Computed values

compound; case; theory; remark; quadrupole coupling C_Q of ¹⁷O [MHz]
a-In–Ga–Zn–O with cation ratio In:Ga:Zn = 3:1:2; "O atom (bonded to 1 In, 1 Ga and 2 Zn; 2.66 Å from the defect) at interstitial H (charge +1; as a hydroxyl; nearest metals In at 2.6 Å, In at 2.6 Å, In at 2.7 Å, Ga at 2.8 Å and Ga at 2.9 Å)"; LAK on r²SCAN geometries; "such values missed their lab check; a learned potential made the glass"; 2.22